## RbTlS2 (I4/mcm, #140)
r²SCAN+rVV10 results
electrons per atom (filled shells, Rb 4p): 6.0
band centre from the valence band top (filled shells, Rb 4p): -10.04 eV
electrons per atom (filled shells, Tl 6s): 1.2
band centre from the valence band top (filled shells, Tl 6s): -5.89 eV
electrons per atom (filled shells, Tl 6p): 1.5
electrons per atom (filled shells, S 3p): 4.8

## Rb3La3PaS8 (R-3m, #166)
r²SCAN+rVV10 shifted to the HSE06 gap results
refractive index at 589 nm (across c): 2.18
refractive index at 589 nm (along c): 1.98